DFT results

crystal, system, functional, remark, 0 K thermochemical limit for the reaction [eV]
electron-attachment-induced cleavage of vapor-phase ReOCl3 into neutral ReOCl2 and the atomic chlorine anion, -, B2GP-PLYP-D3(BJ)//ωB97X-D3(BJ), not checked against measurements, -0.40
YH2⁺ formation from gas-phase YH3 (e⁻ + YH3 → YH2⁺ + H + 2e⁻), -, CCSD(T)//ωB97X-D3(BJ), not checked against measurements, 9.29
gas-phase dissociative ionization e⁻ + SnF4(SMe2) → SnF4⁺ + Me2S + 2 e⁻, -, ωB97M-V//ωB97X-D3(BJ), not checked against measurements, 15.01
the gas-phase dissociative electron attachment e⁻ + ScH(OMe)2 → ScH(OMe)⁻ + OCH3, -, r2SCAN-D4//ωB97X-D3(BJ), not checked against measurements, 4.18
reaction ZnH(SiH3)(g) + e⁻ → Zn(SiH3)⁺(g) + H⁻(g) + e⁻, -, r2SCAN-D4//ωB97X-D3(BJ), not checked against measurements, 9.52
gas-phase reaction e + ReO3Cl → ReO2Cl + O⁺ + 2e, -, CCSD(T)//ωB97X-D3(BJ), not checked against measurements; some of this molecule's thresholds have a large triples correction, 19.40
the gas-phase dissociative electron attachment e⁻ + Si(OH)(OEt)3 → Si(OH)(OEt)2⁻ + OEt, -, r2SCAN-D4//ωB97X-D3(BJ), not checked against measurements; a structure keeps a stray imaginary mode, 3.72
PH2⁻ formation through loss of neutral SiH3 in DEA to gaseous PH2(SiH3), -, ωB97M-V//ωB97X-D3(BJ), not checked against measurements, 1.83
GaH⁻ formation through loss of neutral H2O in DEA to gaseous GaH(OH2), -, B2GP-PLYP-D3(BJ)//ωB97X-D3(BJ), not checked against measurements, 0.19
the gas-phase dissociative ionization e⁻ + FeI2(CO)4 → FeI(CO)4 + I⁺ + 2 e⁻, -, r2SCAN-D4//ωB97X-D3(BJ), "not checked against measurements; includes a large, rough spin-orbit shift", 11.86
electron-attachment-induced cleavage of vapor-phase ReO3H into neutral ReO3 and the atomic hydrogen anion, -, r2SCAN-D4//ωB97X-D3(BJ), not checked against measurements, 2.78
the gas-phase dissociative electron attachment e⁻ + AlCl2(OiPr) → AlCl(OiPr)⁻ + Cl, -, B2GP-PLYP-D3(BJ)//ωB97X-D3(BJ), not checked against measurements, 3.09
Ir(CO)3⁺ formation from gas-phase IrF(CO)3 (e⁻ + IrF(CO)3 → Ir(CO)3⁺ + F + 2e⁻), -, ωB97M-V//ωB97X-D3(BJ), not checked against measurements, 12.26
the gas-phase dissociative ionization e⁻ + NiCl2(SMe2) → NiCl(SMe2) + Cl⁺ + 2 e⁻, -, r2SCAN-D4//ωB97X-D3(BJ), not checked against measurements; the double hybrid and the other functionals disagree, 16.47
the gas-phase dissociative electron attachment e⁻ + IrCp(CO)(PF3) → Ir(CO)(PF3)⁻ + Cp, -, r2SCAN-D4//ωB97X-D3(BJ), not checked against measurements, 1.88
gas-phase dissociative electron attachment e⁻ + GeH3Me → GeH3⁻ + CH3, -, CCSD(T)//ωB97X-D3(BJ), not checked against measurements, 1.71
gas-phase dissociative ionization e⁻ + SiMe2(SiH3) → SiMe2 + SiH3⁺ + 2 e⁻, -, ωB97M-V//ωB97X-D3(BJ), not checked against measurements, 10.13
gas-phase dissociative ionization e⁻ + AlH(nBu) → AlH + nBu⁺ (rearranged) + 2 e⁻, -, ωB97M-V//ωB97X-D3(BJ), not checked against measurements, 8.59
gas-phase dissociative ionization e⁻ + Ir(MeCp)(cod) → Ir(MeCp)⁺ + cod + 2 e⁻, "cod: 1,5-cyclooctadiene", B2GP-PLYP-D3(BJ)//ωB97X-D3(BJ), not checked against measurements, 11.84
Mn⁺ + O⁻ ion-pair channel in gas-phase electron–MnO collisions, -, B2GP-PLYP-D3(BJ)//ωB97X-D3(BJ), not checked against measurements, 9.21
gas-phase ion-pair formation e⁻ + Hdmap → (CH3)2NCH2C(CH3)OH⁺ (rearranged) + H⁻ + e⁻, parent molecule: 1-dimethylamino-2-propanol, B2GP-PLYP-D3(BJ)//ωB97X-D3(BJ), not checked against measurements, 8.11
the gas-phase dissociative electron attachment e⁻ + MoCp(allyl)(CO) → MoCp(CO) + allyl⁻, -, PBE0-D3(BJ)//ωB97X-D3(BJ), not checked against measurements; a ground state's spin is unsure, 2.91
ZrCl2⁺ formation from gas-phase ZrCl2I (e⁻ + ZrCl2I → ZrCl2⁺ + I + 2e⁻), -, B2GP-PLYP-D3(BJ)//ωB97X-D3(BJ), not checked against measurements, 11.14
gas-phase dissociative electron attachment e⁻ + TaO(OMe)3 → Ta(OMe)3 + O⁻, -, ωB97M-V//ωB97X-D3(BJ), not checked against measurements, 6.29